First-principles data

## SiO2 (amorphous, 4.1 surface OH per nm²), C atom (in a molecule with no bond to the surface; bonded to 3 H and Hf) of intact adsorbed Hf(MeCp)2Me(OMe), coverage 0.69 per nm²
r2SCAN+rVV10 results
remark: one small patch, and a learned potential made the glass; the surface is metastable, as it has a lower form
shortest C–H bond: 1.09 Å
longest C–H bond length: 1.10 Å
C-Hf bond distance: 2.24 Å
height relative to the topmost heavy atom of the surface before adsorption: 3.1 Å